A two-dimensional crystal of Bi₂InSbTe₆ was studied in HSE06 (remark: doubtful), where its electron affinity equals 4.7 eV.
PbZr₃O₄F₆ [Fm3̄m] (P = 12 GPa) was studied in r2SCAN, where its volume equals 11 Å³/atom.